Computed values

Task: estimate the PBE0-D3(BJ) on a saddle from the learned potential OrbMol-v2 result for the addition CrO2Cl2(g) + NH3(g) → Cr(NH2O)(OH)Cl2(g) (remark: not checked against measurements; DFT didn't confirm this saddle).
Answer: electronic energy of the transition state for step 2 of 2 on the singlet pathway relative to the separated reactants 52.5 kJ mol⁻¹

Task: estimate the ωB97M-V//ωB97X-D3(BJ) result for the gas-phase dissociation YPhCl2⁻ (rearranged) → YPhCl⁻ (rearranged) + Cl (remark: not checked against measurements).
Answer: dissociation energy (T = 0 K) 5.39 eV

Q: What does r²SCAN give for As-doped wurtzite AlN (2.08% anion substitution) (zero stress, Al48N47As supercell, lowest-energy unconstrained polarization switching path found for 48 formula units) (remark: not checked against measurements)?
A: The polarisation switching barrier is 84.8 meV per formula unit.

Q: What does r²SCAN+rVV10 give for a polar o-phase (Pca21) ZrO2 (001) film with 6 layers of metal ions and vacuum on both sides (polar c axis, 1×2 cell, 2 OH⁻ on the P+ face, 2 H⁺ on the P− face and 1 Sn_Zr per 53 Å², Sn in the P+ surface cation layer) (remark: not checked against measurements)?
A: The mean change on doping in the bond vectors of cation layer 1, counted from the polarization's positive face is 0.07 Å, the mean change on doping in the bond vectors of cation layer 2, counted from the polarization's positive face is 0.05 Å, the mean change on doping in the bond vectors of cation layer 3, counted from the polarization's positive face is 0.02 Å, the mean change on doping in the bond vectors of cation layer 4, counted from the polarization's positive face is 0.01 Å, the mean change on doping in the bond vectors of cation layer 5, counted from the polarization's positive face is 0.00 Å and the mean change on doping in the bond vectors of cation layer 6, counted from the polarization's positive face is 0.00 Å.

Task: estimate the r²SCAN result for Br in an interstitial position in Pd (palladium) (space group Fm-3m, No. 225) (ground-state configuration, Br adjacent to 6 Pd) (remark: run without spin, though r2SCAN would give the crystal moments).
Answer: partial charge on bromine from Bader analysis 0.08 e and Br Bader volume 13.3 Å^3

Task: estimate the ωB97M-V//ωB97X-D3(BJ) result for the pre-reactive complex of the abstraction SiCl(CH3)3 + O → SiCl(CH2)(CH3)2 + OH in the gas phase (triplet state) (remark: not checked against measurements).
Answer: enthalpy relative to the separated reactants at 298 K -6.6 kJ mol⁻¹

Q: What does r²SCAN+rVV10 on r²SCAN geometries give for the recoil ejection of H from the surface of 4H-SiC(0001), with one H on each top Si atom (kick along the outward normal to the H atom, which has 1 H-Si bond to the surface and is outermost, 0.98 nm² cell at 0 K) (remark: not checked against measurements)?
A: The vertical dissociation energy for removing a neutral hydrogen atom at fixed geometry is 3.96 eV.

Task: estimate the LAK on r²SCAN geometries result for cadmium-doped GaSb (F-43m) with a dopant concentration of 5.5×10²⁰ atoms/cm³ (3.12% of the gallium replaced) (ordered neutral dopants, r2SCAN+rVV10 lattice parameters of the pristine host, spin-orbit coupling neglected) (remark: not checked against measurements).
Answer: ΔE_VBM (doped minus undoped, host cores aligned) 0.100 eV, band-unfolding weight of the VBM state 96 %, Cd-projected weight of the valence-band edge 1.9 %, shift of the conduction band minimum on doping, referenced to the host atomic cores 0.057 eV, unfolded weight at the conduction band edge Ec 94 % and CBM weight on Cd 0.2 %

Task: estimate the LAK with a full core hole on r²SCAN geometries result for an O atom (neighbours Ga at 1.81 Å (which has 4 O), In at 2.05 Å (6 O), In at 2.08 Å (6 O); 3.52 Å from the defect) at an O vacancy (charge +2; the missing O was bonded to 2 In and 1 Ga; nearest metals Ga at 1.9 Å, In at 2.5 Å, In at 2.8 Å, In at 3.2 Å and In at 3.6 Å) in amorphous In-Ga-O with In:Ga = 2:1 (remark: such values missed their lab check; a learned potential made the glass; includes a lasting rearrangement of the glass).
Answer: E_onset(with defect) − E_onset(without defect) for the same atom's O K-edge absorption -0.34 eV and O K-edge XAS spectral centroid relative to that of the same atom in the absence of the defect 0.37 eV

Q: What does HSE06-D3(BJ)//r²SCAN+rVV10 give for the reaction AsH2* + H* → AsH* + H2(g) (elimination from an adsorbed fragment; the group's H leaves with the other site's H) at two bonded surface atoms (Ge-AsH2 and Ge-H) on otherwise saturated H/Si(110) surface (periodic cell with a 1.25 nm² cross section) (remark: not checked against measurements)?
A: The Ea is 1.85 eV and the overall Ea (max. rise from any state to a later state, incl. desorption) is 1.85 eV.

Q: What does r²SCAN ΔSCF on HSE06 geometries give for a Zn atom (bonded to 3 O at 1.84 to 2.02 Å; 3.5 Å from the defect's centre; 0.3 Å into the amorphous In3GaZn2O8 from the interface) at an In vacancy with added 2 H (charge -1; 2.0 Å into the amorphous In3GaZn2O8 from the interface) in a stack of amorphous In3GaZn2O8 capped with amorphous Al2O3 (remark: atoms' shifts narrowly missed their lab check; one small model of the interface)?
A: The EB − ⟨EB⟩ for Zn 2p (average taken inside the amorphous In3GaZn2O8 without the defect) is 0.14 eV.

Task: estimate the r²SCAN result for P on Te's site next to a vacancy of Cd in zinc-blende CdTe (space group F-43m) (charge -2, C3v symmetry, local vibrational mode: the highest of 2, 2-fold degenerate).
Answer: harmonic wavenumber 302 1/cm and harmonic vibrational frequency (64-site supercell, single k-point) 302 1/cm

Task: estimate the rev-vdW-DF2 result for HI adsorbed on Si/Ti-terminated Ti5Si3(0001) (remark: the program warned about an electronic state; some starts fell apart, so it may be short-lived).
Answer: d_min(I–Ti), adsorbate I to surface Ti 2.85 Å and d(I–H) in the adsorbate 1.75 Å

Q: What does PBEsol ΔSCF on r²SCAN+rVV10 geometries give for a C atom (in C2H6Ga; bonded to 3 H and Ga; one of 2 alike) of the adsorbed product of the step O-H* + GaMe3 → O-GaMe2* + CH4 on hydroxylated (-111) face of monoclinic-phase ZrO2 bearing 4.5 bridging OH groups per square nanometer (coverage = 0.75/nm2) (remark: its lab check passed, but had no case like this; the product may have lower forms)?
A: The BE(C 1s) relative to E_vac of the surface prior to adsorption (single-line experimental calibration) is 288.46 eV.

Task: estimate the PBEsol result for the band of the bend of OH bonded to Si (mixed with the Si-O stretch of OH bonded to Si; motion of the slab's own bonds; the higher in wavenumber of 2 such; 2 modes per cell) at the reacting site after the step Y-O-H* + HfCl4 → Y-O-HfCl3* + HCl (earlier: YCp3 binds at O-H and loses Cp as CpH, then H2O replaces the grafted group's Cp with OH, releasing CpH (twice)) on Q³ α-cristobalite SiO2(101) surface (4.9 SiOH nm⁻²) (lateral cell size 1.6 nm²) (remark: not checked against measurements; another conformer than in r2SCAN+rVV10; one OH had gained or lost an atom beforehand, which the equation doesn't show; the product may have lower forms; rough, from few k-points).
Answer: in-plane IR intensity per cell (x + y) 100 km/mol

Q: What does HSE06 ΔSCF on r²SCAN geometries give for a Ga atom (neighbours O at 1.79, 1.83 and 1.83 Å; H at 1.59 Å; nearest metal Ga at 3.08 Å; 1.59 Å from the defect) at an O vacancy with two H 2.7 and 4.2 Å away (charge +2; as one H on metal and a hydroxyl; the missing O was bonded to 3 Ga; the metals nearest to the vacant site are Ga at 2.0 Å, Ga at 2.1 Å, Ga at 2.4 Å, Ga at 2.8 Å and Ga at 3.4 Å) in amorphous Ga-Zn oxide (Ga:Zn = 5:1) (remark: not checked against measurements; a learned potential made the glass; without the cell's charged background, about 0.2 eV higher per unit of positive charge)?
A: The core-electron binding energy shift ΔCEBE of Ga 2p from the Ga mean in the defect-free film is 0.11 eV.